First-principles data

compound & case & theory & remark & result \\
\hline
vapor-phase conversion of BBr$_{3}$ and SiH(CH$_{3}$)$_{3}$ into BHBr$_{2}$ and SiBr(CH$_{3}$)$_{3}$ by exchange of ligands & - & transition-state theory with Eckart tunneling on PBE0-D3(BJ)//ωB97X-D3(BJ) & not checked against measurements & log₁₀ of the rate coefficient in cm³ molecule⁻¹ s⁻¹ at 100 °C in the high-pressure limit -19.2; log₁₀ of the rate coefficient in cm³ molecule⁻¹ s⁻¹ at 200 °C in the high-pressure limit -18.3; log₁₀ of the rate coefficient in cm³ molecule⁻¹ s⁻¹ at 300 °C in the high-pressure limit -17.6; log₁₀ of the rate coefficient in cm³ molecule⁻¹ s⁻¹ at 400 °C in the high-pressure limit -17.2 \\
vapor-phase conversion of Nb(CH$_{3}$)$_{3}$Cl$_{2}$ and BH$_{3}$ into NbH(CH$_{3}$)$_{2}$Cl$_{2}$ and BH$_{2}$CH$_{3}$ by exchange of ligands & - & transition-state theory with Eckart tunneling on CCSD(T)//ωB97X-D3(BJ) & not checked against measurements; part of the path wasn't followed, so the barrier may be higher; its basis overbinds saddles with such heavy atoms, so the barrier is probably too low & log₁₀ of the rate coefficient in cm³ molecule⁻¹ s⁻¹ at 100 °C in the high-pressure limit -16.6; log₁₀ of the rate coefficient in cm³ molecule⁻¹ s⁻¹ at 200 °C in the high-pressure limit -15.8; log₁₀ of the rate coefficient in cm³ molecule⁻¹ s⁻¹ at 300 °C in the high-pressure limit -15.2; log₁₀ of the rate coefficient in cm³ molecule⁻¹ s⁻¹ at 400 °C in the high-pressure limit -14.7 \\
the gas-phase addition Mo((CH3)3CN)2Cl2 + BH3 → MoH(BH2NC(CH3)3)((CH3)3CN)Cl2 & - & transition-state theory with Eckart tunneling on ωB97M-V//ωB97X-D3(BJ) & not checked against measurements; in ωB97M-V at 300 °C it's limited by collisions, so only an upper bound; overstated, as the saddle lies below the reactants; may be far slower at low pressure & log₁₀ of the rate coefficient in cm³ molecule⁻¹ s⁻¹ at 100 °C in the high-pressure limit -9.2; log₁₀ of the rate coefficient in cm³ molecule⁻¹ s⁻¹ at 200 °C in the high-pressure limit -9.2; log₁₀ of the rate coefficient in cm³ molecule⁻¹ s⁻¹ at 300 °C in the high-pressure limit -9.1; log₁₀ of the rate coefficient in cm³ molecule⁻¹ s⁻¹ at 400 °C in the high-pressure limit -9.1 \\
the gas-phase protolysis Al(CH3CH(CH3)O)(CH3)2 + PH3 → Al(CH3)2(PH2) + CH3CH(CH3)OH & - & transition-state theory with Eckart tunneling on r2SCAN-D4//ωB97X-D3(BJ) & the same calculation in ωB97M-V missed its lab check on rates & log₁₀ of the rate coefficient in cm³ molecule⁻¹ s⁻¹ at 100 °C in the high-pressure limit -22.3; log₁₀ of the rate coefficient in cm³ molecule⁻¹ s⁻¹ at 200 °C in the high-pressure limit -20.4; log₁₀ of the rate coefficient in cm³ molecule⁻¹ s⁻¹ at 300 °C in the high-pressure limit -19.2; log₁₀ of the rate coefficient in cm³ molecule⁻¹ s⁻¹ at 400 °C in the high-pressure limit -18.4 \\
gas-phase ligand exchange Ru(acac)2(CO)2 + AlH3 → RuH(acac)(CO)2 + AlH2(acac) & acac: acetylacetonate & transition-state theory with Eckart tunneling on PBE0-D3(BJ)//ωB97X-D3(BJ) (ωB97X-V for some structures) & not checked against measurements; one step's saddle wasn't found in DFT; overstated, as the saddle lies below the reactants & log₁₀ of the rate coefficient in cm³ molecule⁻¹ s⁻¹ at 100 °C in the high-pressure limit -9.4; log₁₀ of the rate coefficient in cm³ molecule⁻¹ s⁻¹ at 200 °C in the high-pressure limit -9.6; log₁₀ of the rate coefficient in cm³ molecule⁻¹ s⁻¹ at 300 °C in the high-pressure limit -10.1; log₁₀ of the rate coefficient in cm³ molecule⁻¹ s⁻¹ at 400 °C in the high-pressure limit -10.5 \\
gas-phase protolysis Rh(CH2CHCHCH2)Cp + HBr → Rh(CH$_{2}$CHCHCH$_{2}$)Br + CpH & - & transition-state theory with Eckart tunneling on PBE0-D3(BJ)//ωB97X-D3(BJ) & the same calculation in ωB97M-V missed its lab check on rates & log₁₀ of the rate coefficient in cm³ molecule⁻¹ s⁻¹ at 100 °C in the high-pressure limit -23.8; log₁₀ of the rate coefficient in cm³ molecule⁻¹ s⁻¹ at 200 °C in the high-pressure limit -21.7; log₁₀ of the rate coefficient in cm³ molecule⁻¹ s⁻¹ at 300 °C in the high-pressure limit -20.3; log₁₀ of the rate coefficient in cm³ molecule⁻¹ s⁻¹ at 400 °C in the high-pressure limit -19.3 \\
the gas-phase protolysis Hf(OH)2I2 + H2O → Hf(OH)3I + HI & - & transition-state theory with Eckart tunneling on PW6B95-D3(BJ)//ωB97X-D3(BJ) & the same calculation in ωB97M-V missed its lab check on rates & log₁₀ of the rate coefficient in cm³ molecule⁻¹ s⁻¹ at 100 °C in the high-pressure limit -17.1; log₁₀ of the rate coefficient in cm³ molecule⁻¹ s⁻¹ at 200 °C in the high-pressure limit -16.2; log₁₀ of the rate coefficient in cm³ molecule⁻¹ s⁻¹ at 300 °C in the high-pressure limit -15.7; log₁₀ of the rate coefficient in cm³ molecule⁻¹ s⁻¹ at 400 °C in the high-pressure limit -15.2 \\
the gas-phase protolysis Cu(P(CH3)3)(acac) + HCl → Cu(P(CH3)3)Cl + Hacac & Hacac: acetylacetone (enol), acac: acetylacetonate & transition-state theory with Eckart tunneling on r2SCAN-D4//ωB97X-D3(BJ) & the same calculation in ωB97M-V missed its lab check on rates; overstated, as the saddle lies below the reactants & log₁₀ of the rate coefficient in cm³ molecule⁻¹ s⁻¹ at 100 °C in the high-pressure limit -10.7; log₁₀ of the rate coefficient in cm³ molecule⁻¹ s⁻¹ at 200 °C in the high-pressure limit -11.5; log₁₀ of the rate coefficient in cm³ molecule⁻¹ s⁻¹ at 300 °C in the high-pressure limit -11.9; log₁₀ of the rate coefficient in cm³ molecule⁻¹ s⁻¹ at 400 °C in the high-pressure limit -12.2 \\
homogeneous gas reaction WO$_{2}$Cl$_{2}$ + GeH$_{4}$ → W(GeH$_{3}$O)(OH)Cl$_{2}$ (addition route) & - & transition-state theory with Eckart tunneling on PBE0-D3(BJ)//ωB97X-D3(BJ) & not checked against measurements; needs a change of spin, so may be far slower; may be far slower at low pressure; a path in another spin may be far faster; strong spin-orbit coupling is left out & log10 of the singlet-channel high-pressure limiting rate coefficient in cm³ molecule⁻¹ s⁻¹ at 100 °C -41.1; log10 of the singlet-channel high-pressure limiting rate coefficient in cm³ molecule⁻¹ s⁻¹ at 200 °C -35.3; log10 of the singlet-channel high-pressure limiting rate coefficient in cm³ molecule⁻¹ s⁻¹ at 300 °C -31.4; log10 of the singlet-channel high-pressure limiting rate coefficient in cm³ molecule⁻¹ s⁻¹ at 400 °C -28.7 \\
the gas-phase ligand exchange Ir(hfac)(CO)2 + SiH3N(CH3)2 → Ir(N(CH3)2)(CO)2 + SiH3OC(CF3)(CHC(CF3)(O)) & hfac: hexafluoroacetylacetonate & transition-state theory with Eckart tunneling on PBE0-D3(BJ)//ωB97X-D3(BJ) & not checked against measurements; a far lower saddle may exist & log₁₀ of the rate coefficient in cm³ molecule⁻¹ s⁻¹ at 100 °C in the high-pressure limit -25.6; log₁₀ of the rate coefficient in cm³ molecule⁻¹ s⁻¹ at 200 °C in the high-pressure limit -23.1; log₁₀ of the rate coefficient in cm³ molecule⁻¹ s⁻¹ at 300 °C in the high-pressure limit -22.1; log₁₀ of the rate coefficient in cm³ molecule⁻¹ s⁻¹ at 400 °C in the high-pressure limit -21.4 \\
gas-phase reaction Hf(CH3O)(MeCp)2(CH3) + HOSiH2OSiH2OH → Hf(OSiH2OSiH2OH)(MeCp)2(CH3) + CH3OH & path: proton relay through the neighboring OH; second reactant: a molecular model of a pair of neighbouring silanols; surface modeled: silica & transition-state theory with Eckart tunneling on PBE0-D3(BJ)//ωB97X-D3(BJ) & not checked against measurements; the direct proton transfer may be lower; overstated, as the saddle lies below the reactants & log₁₀ of the rate coefficient in cm³ molecule⁻¹ s⁻¹ at 100 °C in the high-pressure limit -18.1; log₁₀ of the rate coefficient in cm³ molecule⁻¹ s⁻¹ at 200 °C in the high-pressure limit -18.3; log₁₀ of the rate coefficient in cm³ molecule⁻¹ s⁻¹ at 300 °C in the high-pressure limit -18.3; log₁₀ of the rate coefficient in cm³ molecule⁻¹ s⁻¹ at 400 °C in the high-pressure limit -18.4 \\
gas-phase silylation WH2Cp2 + Si2Cl6 → WH(SiCl3)Cp2 + SiHCl3 & - & transition-state theory with Eckart tunneling on r2SCAN-D4//ωB97X-D3(BJ) & not checked against measurements; part of the path wasn't followed, so the barrier may be higher & log₁₀ of the rate coefficient in cm³ molecule⁻¹ s⁻¹ at 100 °C in the high-pressure limit -28.0; log₁₀ of the rate coefficient in cm³ molecule⁻¹ s⁻¹ at 200 °C in the high-pressure limit -25.5; log₁₀ of the rate coefficient in cm³ molecule⁻¹ s⁻¹ at 300 °C in the high-pressure limit -23.8; log₁₀ of the rate coefficient in cm³ molecule⁻¹ s⁻¹ at 400 °C in the high-pressure limit -22.7 \\
homogeneous gas-phase protolytic reaction between SiF₂I₂ and HI producing SiFI₃ and HF & - & transition-state theory with Eckart tunneling on PW6B95-D3(BJ)//ωB97X-D3(BJ) & the same calculation in ωB97M-V missed its lab check on rates & log₁₀ of the rate coefficient in cm³ molecule⁻¹ s⁻¹ at 100 °C in the high-pressure limit -37.2; log₁₀ of the rate coefficient in cm³ molecule⁻¹ s⁻¹ at 200 °C in the high-pressure limit -32.3; log₁₀ of the rate coefficient in cm³ molecule⁻¹ s⁻¹ at 300 °C in the high-pressure limit -29.1; log₁₀ of the rate coefficient in cm³ molecule⁻¹ s⁻¹ at 400 °C in the high-pressure limit -26.8 \\
gas-phase protonolysis Sc(N(CH$_{3}$)$_{2}$)3 + N$_{2}$H$_{4}$ → Sc(N(CH$_{3}$)$_{2}$)2(NH$_{2}$NH) + HN(CH$_{3}$)$_{2}$ & - & transition-state theory with Eckart tunneling on r2SCAN-D4//ωB97X-D3(BJ) & the same calculation in ωB97M-V missed its lab check on rates; in ωB97M-V at 300 °C it's limited by collisions, so only an upper bound; overstated, as the saddle lies below the reactants & log₁₀ of the rate coefficient in cm³ molecule⁻¹ s⁻¹ at 100 °C in the high-pressure limit -9.4; log₁₀ of the rate coefficient in cm³ molecule⁻¹ s⁻¹ at 200 °C in the high-pressure limit -9.3; log₁₀ of the rate coefficient in cm³ molecule⁻¹ s⁻¹ at 300 °C in the high-pressure limit -9.3; log₁₀ of the rate coefficient in cm³ molecule⁻¹ s⁻¹ at 400 °C in the high-pressure limit -9.3 \\
insertion reaction SiBr$_{4}$ + GeH$_{2}$ → GeH$_{2}$BrSiBr$_{3}$ in the gas phase & - & transition-state theory with Eckart tunneling on PW6B95-D3(BJ)//ωB97X-D3(BJ) & the same calculation in ωB97M-V missed its lab check on rates; overstated, as the saddle lies below the reactants; may be far slower at low pressure & log₁₀ of the rate coefficient in cm³ molecule⁻¹ s⁻¹ at 100 °C in the high-pressure limit -12.5; log₁₀ of the rate coefficient in cm³ molecule⁻¹ s⁻¹ at 200 °C in the high-pressure limit -12.7; log₁₀ of the rate coefficient in cm³ molecule⁻¹ s⁻¹ at 300 °C in the high-pressure limit -12.9; log₁₀ of the rate coefficient in cm³ molecule⁻¹ s⁻¹ at 400 °C in the high-pressure limit -12.9 \\
vapor-phase conversion of RhCl(PF₃)₂ and SiH₂I₂ into RhI(PF₃)₂ and SiH₂ClI by exchange of ligands & - & transition-state theory with Eckart tunneling on PBE0-D3(BJ)//ωB97X-D3(BJ) & not checked against measurements; overstated, as the saddle lies below the reactants & log₁₀ of the rate coefficient in cm³ molecule⁻¹ s⁻¹ at 100 °C in the high-pressure limit -9.7; log₁₀ of the rate coefficient in cm³ molecule⁻¹ s⁻¹ at 200 °C in the high-pressure limit -9.9; log₁₀ of the rate coefficient in cm³ molecule⁻¹ s⁻¹ at 300 °C in the high-pressure limit -10.6; log₁₀ of the rate coefficient in cm³ molecule⁻¹ s⁻¹ at 400 °C in the high-pressure limit -11.4 \\
protolytic elimination of HF from TaF$_{5}$ + CH$_{3}$CH$_{2}$OH to form Ta(CH$_{3}$CH$_{2}$O)F$_{4}$ in the gas phase & - & transition-state theory with Eckart tunneling on PW6B95-D3(BJ)//ωB97X-D3(BJ) & the same calculation in ωB97M-V missed its lab check on rates; overstated, as the saddle lies below the reactants & log₁₀ of the rate coefficient in cm³ molecule⁻¹ s⁻¹ at 100 °C in the high-pressure limit -13.5; log₁₀ of the rate coefficient in cm³ molecule⁻¹ s⁻¹ at 200 °C in the high-pressure limit -13.7; log₁₀ of the rate coefficient in cm³ molecule⁻¹ s⁻¹ at 300 °C in the high-pressure limit -13.9; log₁₀ of the rate coefficient in cm³ molecule⁻¹ s⁻¹ at 400 °C in the high-pressure limit -13.9 \\
vapor-phase conversion of In(CH$_{3}$)$_{3}$ to In(CH$_{3}$CH(CH$_{3}$)O)(CH$_{3}$)$_{2}$ by protonolysis with CH$_{3}$CH(CH$_{3}$)OH (byproduct CH$_{4}$) & - & transition-state theory with Eckart tunneling on r2SCAN-D4//ωB97X-D3(BJ) & the same calculation in ωB97M-V missed its lab check on rates & log₁₀ of the rate coefficient in cm³ molecule⁻¹ s⁻¹ at 100 °C in the high-pressure limit -17.0; log₁₀ of the rate coefficient in cm³ molecule⁻¹ s⁻¹ at 200 °C in the high-pressure limit -16.8; log₁₀ of the rate coefficient in cm³ molecule⁻¹ s⁻¹ at 300 °C in the high-pressure limit -16.6; log₁₀ of the rate coefficient in cm³ molecule⁻¹ s⁻¹ at 400 °C in the high-pressure limit -16.4 \\
vapor-phase conversion of ReF$_{6}$ and SiH$_{2}$I$_{2}$ into ReF$_{5}$I and SiH$_{2}$FI by exchange of ligands & - & transition-state theory with Eckart tunneling on PW6B95-D3(BJ)//ωB97X-D3(BJ) & not checked against measurements; strong spin-orbit coupling is left out & log₁₀ of the rate coefficient in cm³ molecule⁻¹ s⁻¹ at 100 °C in the high-pressure limit -27.5; log₁₀ of the rate coefficient in cm³ molecule⁻¹ s⁻¹ at 200 °C in the high-pressure limit -25.0; log₁₀ of the rate coefficient in cm³ molecule⁻¹ s⁻¹ at 300 °C in the high-pressure limit -23.3; log₁₀ of the rate coefficient in cm³ molecule⁻¹ s⁻¹ at 400 °C in the high-pressure limit -22.1 \\